Calculated properties

## bare monoclinic HfO2(-111), one impact of a neutral 25 eV O atom, incident along the normal, on a line that passes 0.80 Å from O 1.2 Å below the top and 1.59 Å from Hf 1.2 Å below the top, slab at 0 K
r2SCAN molecular dynamics results
remark: one trajectory, not a mean
O projectile depth at deepest penetration (from the topmost host atom, positive downward): 3.07 Å
closest-approach distance r_min of the projectile to any hafnium atom: 1.51 Å
closest-approach distance r_min of the projectile to any oxygen atom: 1.06 Å
max. recoil KE of any O slab atom: 7.71 eV
max. recoil KE of any Hf slab atom: 1.80 eV

## β-Si3N4(0001) (OH: 6.0 nm⁻², NH: 6.0 nm⁻²), band of the umbrella of CH3 bonded to N (mixed with the antisymmetric deformation of CH3 bonded to N; 6 modes per cell) at the reacting site after the step O-H* + Hf(NMe2)4 → O-Hf(NMe2)3* + HNMe2, 1.5 nm² per periodic cell
PBEsol results
remark: not checked against measurements; the product may have lower forms
infrared intensity I⊥ (per cell, field perpendicular to the surface plane): 3.9 km/mol

## O2Zr in P4_2/nmc, Zn on the Zr site
HSE06 results
remark: this charge state isn't settled
nearest-neighbour distance dNN of Zn (neighbour: O), charge +1: 1.97 Å
Zn displacement from the ideal lattice site, charge state +1: 0.24 Å
Zn displacement from the ideal lattice site, charge state 0: 0.17 Å

## hydrogen transfer from adsorbed H2O to the Si-terminated HfSi(210) surface (b < c < a setting) to form adsorbed OH
optB88-vdW//rev-vdW-DF2 results
remark: not checked against measurements
ΔE_rxn (species adsorbed separately): -0.60 eV

## gaseous InHBr, name: bromohydridoindium
binary-encounter-Bethe (BEB) theory on G0W0 levels//ωB97X-D3(BJ) results
remark: not checked against measurements
electron-impact TICS at 10 eV: 0.230 Å²
electron-impact TICS at 12 eV: 1.09 Å²
electron-impact TICS at 15 eV: 2.77 Å²
electron-impact TICS at 20 eV: 5.05 Å²
electron-impact TICS at 30 eV: 7.60 Å²
electron-impact TICS at 50 eV: 9.36 Å²

## CH3/Al3Ta(110) (Al-terminated, Al precoverage 17.2 nm⁻²), slab cell with a surface area of 1.4 nm²
rev-vdW-DF2 results
remark: the surface itself rearranges
smallest bond length between C of the adsorbate and Al of the surface: 1.99 Å
C–H bond length in the adsorbate: 1.10 Å

## the gas-phase ligand exchange BHCl2 + AlH3 → BH2Cl + AlH2Cl
ωB97X-D3(BJ) results
ΔSr(T = 298 K, P = 1 bar): 12.0 J/(mol K)
ΔZPE of reaction: 5.9 kJ mol⁻¹

## amorphous In-Zn mixed oxide with a molar In-to-Zn ratio of 1:3, O atom (bonded to 4 Zn; 3.92 Å from the defect) at interstitial H (charge +1; as a hydroxyl; nearest metals Zn at 2.3 Å, Zn at 2.4 Å, In at 2.6 Å, In at 2.8 Å and In at 2.9 Å)
r2SCAN results
remark: such values missed their lab check; a learned potential made the glass
¹⁷O C_Q: -2.15 MHz
ηQ: 0.59

## amorphous In-Zn oxide (In:Zn = 1:5), Zn atom (bonded to 4 O; 3.42 Å from the defect) at interstitial H (charge -1; as H on metal; nearest metals Zn at 1.7 Å, In at 1.9 Å, In at 2.8 Å, Zn at 2.8 Å and Zn at 2.9 Å)
LAK on r2SCAN geometries results
remark: such values missed their lab check; a learned potential made the glass; usually not the lowest form at this charge
⁶⁷Zn quadrupole coupling C_Q (eQV_zz/h): -25.6 MHz

## a-InGaZnO (In:Ga:Zn = 1:4:1), O atom (bonded to 1 In and 2 Ga; 3.56 Å from the defect) at interstitial H (charge -1; as a hydroxyl; nearest metals Ga at 2.5 Å, Ga at 2.7 Å, In at 2.7 Å, In at 2.7 Å and Zn at 2.8 Å)
HSE06 on r2SCAN geometries results
remark: such values missed their lab check; a learned potential made the glass; metals trap two of the electrons, and in HSE06 such forms are almost never as stable as charge +1; includes a lasting rearrangement of the glass
¹⁷O C_Q: 4.60 MHz

## SiC in F-43m, interstitial Li at the Si core of the 90° Shockley partial, Burgers vector 1/6⟨112⟩, line along ⟨110⟩, glide plane (111), core structure: glide set, with the double-period reconstruction, one defect per 12.3 Å of line
r2SCAN results
nearest-neighbor distance of Li at the dislocation core, charge state +1: 2.02 Å
Löwdin charge on Li at the dislocation core in charge state +1: 0.78 e
separation between the most favourable binding site and the centre of the dislocation core in charge state +1: 1.0 Å
excess Voronoi cell volume in the defect-free core at its preferred segregation site (charge state +1): 5.1 %

## the reaction CH2C(O)CHC(CH)O* + O* → CH2C(O)CHC(C)O* + OH* on Rh(100)
rev-vdW-DF2 results
C-H bond length in the transition state (breaking bond): 1.36 Å
H-O bond length in the transition state (forming bond): 1.31 Å
modulus of the imaginary harmonic frequency of the transition structure on a rigid slab: 1608 cm-1
net adsorbate charge at the transition state from Bader analysis: -1.56 e
ZPE correction to Ea,fwd: -0.11 eV

## OH-terminated anatase TiO2(001) (4.7 terminal OH nm⁻²), Ti atom (in F3Ti; bonded to 3 F, and to 2 O of the surface) of the adsorbed product of the step O-H* + TiF4 → O-TiF3* + HF, coverage 0.78 × 10¹⁴ cm⁻²
PBEsol ΔSCF on r2SCAN+rVV10 geometries results
remark: its lab check passed, but had no case like this; the real surface's full reconstruction is left out; its calibration, in a metal, may not carry over; the product may have lower forms; less sure, as electrons probably drifted into a level that the hole pulls down; less sure for a transition metal in a compound
EB(Ti 2p3/2) (adsorbate-free surface E_vac = 0, calibrated to one experimental line): 463.67 eV

## CMo2 in Pbcn, diffusion of interstitial F, fastest diffusion direction [001], 1 bar F2, dilute limit assumed, compound formation neglected
r2SCAN+rVV10 + harmonic transition-state theory on rescaled r2SCAN geometries and vibrations results
remark: not checked against measurements
log10 P (permeability in atoms/m/s, T = 100 °C): 7.8
log10 P (permeability in atoms/m/s, T = 400 °C): 12.2
log10 P (permeability in atoms/m/s, T = 800 °C): 14.3

## Te on S's site in free-standing monolayer WSSe (Janus 2H)
dielectric-dependent range-separated hybrid r2SCAN results
ground-state charge for electron chemical potential at midgap: 0.00 e
unique stable charge state: 0.00 e

## bare Pt(111), Cl atom (in Cl2Si; bonded to Si; one of 2 alike) of reacted Si2Cl6 (split into Cl3Si (on Pt), Cl2Si (on Pt) and Cl (on Pt)), coverage 0.94 per nm²
RPBE ΔSCF on r2SCAN+rVV10 geometries results
remark: not checked against measurements; other products may be lower
BE(Cl 2p3/2) + Φ(adsorbate-free surface) − BE(Cl 2p3/2, Cl bonded to Si in Si2Cl6 gas): -2.09 eV